First-principles data

According to hybrid DFT (HSE06), the (10-10) surface of Ca2RhZn3 (P63/mmc) (4.6 Å film) has a computed band gap of 0.00 eV.
At the DFT (r2SCAN) level, the (110) face of CuMo2Ru (P4mm) (d_slab = 6.7 Å) shows a surface energy of 2.32 J/m².
At the hybrid DFT (HSE06) level, Cd substituting for Hg in Ag2GeHgTe4 (I-4) (on 1 of 4 sublattice sites) shows a computed widest gap near the Fermi level of 0.584 eV and a computed gap between filled and empty levels of 0.584 eV.
According to r2SCAN+D3(BJ), In substituting for Al (site 2 of 2) in Al4As7Ga4P (R3) (on 1 of 8 sublattice sites) has a substitution energy of 0.44 eV.
At the DFT (r2SCAN) level, the (11-20) face of Mg2Pb3S3Se2 (R3m) (d_slab = 8.1 Å) (remark: doubtful: the cells may differ in a second way, such as a distortion that only some of them made, so their differences needn't come from the stated change) shows an electron affinity of 3.13 eV.
At the BEEF-vdW level, a neutral Ta-on-W antisite (site 1 of 2) in TaNb3W2C3 (P3m1) (36-atom cell, from the pure elements) (remark: doubtful: it includes the strain energy of another functional's geometry) shows a formation energy of -0.79 eV.
At the r2SCAN+SOC level, Sb substituting for S (site 2 of 3) in MoS6Se2Ta3 (Imm2) (on 1 of 12 sublattice sites) (remark: doubtful: it includes the strain energy of another functional's geometry) shows a substitution energy of 2.73 eV.
According to hybrid DFT (HSE06), Pd substituting for Hg in HgO (P3_221) (on 1 of 12 sublattice sites) has a computed widest gap near the Fermi level of 1.632 eV and a computed gap between filled and empty levels of 1.632 eV. In the lab, undoped HgO (Pnma) shows a band gap of 2.2 eV.
At the DFT-PBEsol level, NbW2Ge2Si4 (I4mm) shows an elastic constant C33 of 452.0 GPa, an elastic constant C44 of 193.9 GPa, a Poisson's ratio (Hill average) of 0.179, a longitudinal speed of sound in a polycrystal of 6.726 km/s, a transverse speed of sound in a polycrystal of 4.207 km/s and an elastic Debye temperature of 569.8 K.
According to DFT (r2SCAN), the (100) surface of In4GaP5 (I-4) (18.3 Å film) has an ionization energy of 4.81 eV.
According to PET-OMat-S (machine-learned potential), the (100) surface of BaRuIrGe2 (I-4m2) (17.1 Å film) has a surface energy of 1.20 J/m².
According to vdW-DF3-opt2, the (001) face of Cu6Pt5Zn (Immm) (d_slab = 17.1 Å) has a density of states within about 0.2 eV of the Fermi level of 0.511 states/eV per atom.